[r2SCAN on HSE06 geometries] MgO, Zr_{Mg} defect, charge 0, spin 1, about D4h symmetry, nucleus: O with 5 Mg at 1.98 to 2.12 Å and 1 Zr at 2.28 Å, 2.28 Å from the atom with the most spin, mean of 2 alike: ¹⁷O quadrupole coupling constant = -0.03 MHz, local spin population from Voronoi analysis = 0.107 electrons
[r2SCAN on HSE06 geometries] ferroelectric orthorhombic HfO2, nearest-neighbor Sc_{Hf}–Si_{Hf} pair, charge -2, spin 1/2, about C1 symmetry, nucleus: O with 3 Hf at 2.07 to 2.18 Å, 2.58 Å from the atom with the most spin (remark: the electron may be partly the host's own): ¹⁷O quadrupole coupling constant = 1.51 MHz, local spin population from Voronoi analysis = 0.032 electrons
[DD-PBE0 on HSE06 geometries] rutile TiO2, Pt_{Ti} defect, charge +2, spin 1, about C1 symmetry, nucleus: O with 3 Ti at 1.91 to 2.00 Å, 2.77 Å from the atom with the most spin, mean of 2 alike (remark: the sign means little, as η is near 1): ¹⁷O quadrupole coupling constant = 1.22 MHz
[DD-PBE0 on HSE06 geometries] alpha-Al2O3 (space group R-3c), Pd on Al's site, charge -2, spin 1/2, about C1 symmetry, nucleus: O with 3 Al at 1.77 to 1.86 Å and 1 Pd at 2.10 Å, 2.1 Å from the atom with the most spin (remark: the sign means little, as η is near 1): ¹⁷O quadrupole coupling constant = 1.96 MHz
[HSE06] ordered Hf0.5Zr0.5O2 (space group #7), nearest-neighbor La_{Zr}–W_{Hf} pair, polar orthorhombic phase, Hf and Zr in alternate (001) planes, charge -3, spin 1, about C1 symmetry, nucleus: O with 1 Hf at 2.02 Å, 1 W at 2.10 Å and 1 La at 2.40 Å, 2.1 Å from the atom with the most spin (remark: the sign means little, as η is near 1): ¹⁷O quadrupole coupling constant = -2.33 MHz, EFG asymmetry parameter η = 0.93
[r2SCAN on HSE06 geometries] α-quartz SiO2, nearest-neighbor S_{O}–Sn_{Si} pair, charge +1, spin 1/2, about C1 symmetry, nucleus: O with 2 Si at 1.58 to 1.63 Å, 3.01 Å from the atom with the most spin: ¹⁷O quadrupole coupling constant = -5.05 MHz, local spin population from Voronoi analysis = 0.035 electrons
[PBEsol on HSE06 geometries] monoclinic ZrO2 (space group P21/c), Mg on Zr's site next to N on O's site, charge 0, spin 1/2, on the O site with 3 Zr at a mean 2.09 Å, about C1 symmetry, nucleus: O with 3 Zr at 2.15 to 2.22 Å and 1 Mg at 2.28 Å, 2.68 Å from the atom with the most spin (remark: the sign means little, as η is near 1): ¹⁷O quadrupole coupling constant = 0.76 MHz
[HSE06] zircon-type HfSiO4, nearest-neighbor F_{O}–F_{O} pair, charge +1, spin 1/2, about C2 symmetry, nucleus: O with 1 Si at 1.63 Å and 2 Hf at 2.13 to 2.31 Å, 3.22 Å from the atom with the most spin, mean of 2 alike (remark: this charge is never the stable one; the sign means little, as η is near 1): ¹⁷O quadrupole coupling constant = -3.04 MHz, EFG asymmetry parameter η = 0.90
[r2SCAN on HSE06 geometries] β-Ga2O3, nearest-neighbor Ge_{Ga}–Ti_{Ga} pair, charge +1, spin 1/2, on the Ga site with 4 O at a mean 1.84 Å and the Ga site with 6 O at a mean 2.00 Å, about C1 symmetry, nucleus: O with 2 Ga at 1.82 to 1.94 Å and 1 Ti at 2.00 Å, 2.0 Å from the atom with the most spin: ¹⁷O quadrupole coupling constant = -3.91 MHz, local spin population from Voronoi analysis = 0.019 electrons
[r2SCAN on HSE06 geometries] ZnO, nearest-neighbor Ag_{Zn}–S_{O} pair, charge 0, spin 1/2, about C3v symmetry, nucleus: O with 3 Zn at 1.93 to 1.95 Å and 1 Ag at 2.19 Å, 2.19 Å from the atom with the most spin, mean of 3 alike: ¹⁷O quadrupole coupling constant = 0.75 MHz, local spin population from Voronoi analysis = 0.078 electrons
[r2SCAN on HSE06 geometries] quartz-type GeO2, nearest-neighbor Al_{Ge}–Va_{O} pair, charge 0, spin 1/2, about C1 symmetry, nucleus: O with 2 Ge at 1.74 to 1.76 Å, 1.76 Å from the atom with the most spin: ¹⁷O quadrupole coupling constant = -7.56 MHz, local spin population from Voronoi analysis = 0.077 electrons
[r2SCAN on HSE06 geometries] cubic Y2O3, nearest-neighbor Ge_{Y}–Va_{Y} pair, charge -1, spin 1/2, on the Y site with 6 O at a mean 2.28 Å and the Y site with 6 O at a mean 2.28 Å, about C1 symmetry, nucleus: O with 2 Y at 2.21 to 2.22 Å, with the most spin (remark: this charge is never the stable one): ¹⁷O quadrupole coupling constant = -15.3 MHz, local spin population from Voronoi analysis = 0.851 electrons